First-principles data

Within r2SCAN+rVV10//rev-vdW-DF2, N2O* → NO* + N* on Rh(111) precovered with 9.9 O/nm² (1.01 nm² cell) (remark: the same calculation in rev-vdW-DF2 missed its lab check on clean surfaces' barriers; the barrier may be far too high, as the path may not begin at the reactant's lowest pose; the layer rearranges into a higher form than its reference, and a lower one may exist; the search may have missed a lower arrangement of the layer; the saddle is mainly another motion than the bond's breaking; the slab's lower magnetic state isn't used; it binds differently on the clean surface) is found to have a change in transition-state energy from the clean surface, with both energies relative to the gas of 1.87 eV.

Within optB88-vdW//rev-vdW-DF2, *MoBr4 → *MoBr3 + *Br on NH*-precovered Mo(110), 10.7 NH* nm⁻² (1.12 nm² cell) (remark: the same calculation in rev-vdW-DF2 missed its lab check on clean surfaces' barriers; the clean surface's value is doubtful) is found to have a change in transition-state energy from the clean surface, with both energies relative to the gas of 3.15 eV.

the reaction Ni(tmeda)Cl2* + Si* → Ni(tmeda)Cl* + SiCl* on Ni/Si-terminated NiSi(111) precovered with 2.6 Si per nm² (1.54 nm² cell, tmeda: tetramethylethylenediamine) was studied in optB88-vdW//rev-vdW-DF2 (remark: the same calculation in rev-vdW-DF2 missed its lab check on clean surfaces' barriers; the clean surface's cell may differ in width; the clean surface's value is doubtful; further bonds break past the saddle; it binds differently on the clean surface), where its change in transition-state energy from the clean surface, with both energies relative to the gas equals 0.12 eV.

the Langmuir–Hinshelwood step IrF6* + B* → IrF5* + BF* on the (211) surface of Ir precovered with 3.7 B per nm² (1.09 nm² cell) was studied in rev-vdW-DF2 (remark: this method missed its lab check on clean surfaces' barriers; the barrier may be too high, as the path starts above the reactants' lowest state; the clean surface's value is doubtful; it binds differently on the clean surface), where its change in transition-state energy from the clean surface, with both energies relative to the gas equals -0.47 eV.

Within RPBE//rev-vdW-DF2, the reaction Si3H8* → SiH3SiH2* + SiH3* on Si-terminated PtSi(011) (axes b < a < c) precovered with 5.1 F per nm² (1.58 nm² cell) (remark: the barrier may be too high, as the path starts above the reactants' lowest state; the surface itself rearranges; the layer rearranges into a higher form than its reference, and a lower one may exist; the clean surface was searched harder than the layer) is found to have a change in transition-state energy from the clean surface, with both energies relative to the gas of 2.90 eV.

Within optB88-vdW//rev-vdW-DF2, adsorbed TaCl5 reacting with adsorbed Al to give adsorbed TaCl4 plus adsorbed AlCl on the Al-terminated (110) surface of Al3Ta precovered with 17.2 Al per nm² (1.4 nm² cell) (remark: the same calculation in rev-vdW-DF2 missed its lab check on clean surfaces' barriers) is found to have a change in transition-state energy from the clean surface, with both energies relative to the gas of 0.69 eV.

the reaction Ru(CH2CHCH2)2(cod)* → Ru(CH2CHCH2)(CH2CCH2)(cod)* + H* on Ru(0001) precovered with 7.5 NH per nm² (1.59 nm² cell, cod: 1,5-cyclooctadiene) was studied in optB88-vdW//rev-vdW-DF2 (remark: the same calculation in rev-vdW-DF2 missed its lab check on clean surfaces' barriers; the layer has a lower arrangement that the search missed; it binds differently on the clean surface), where its change in transition-state energy from the clean surface, with both energies relative to the gas equals 0.80 eV.

the reaction SiCl4* → SiCl3* + Cl* on Si-terminated IrSi(011) (axes b < a < c) precovered with 10.2 P per nm² (1.57 nm² cell) was studied in optB88-vdW//rev-vdW-DF2 (remark: the same calculation in rev-vdW-DF2 missed its lab check on clean surfaces' barriers; DFT didn't follow the whole path; it binds differently on the clean surface), where its change in transition-state energy from the clean surface, with both energies relative to the gas equals -0.12 eV.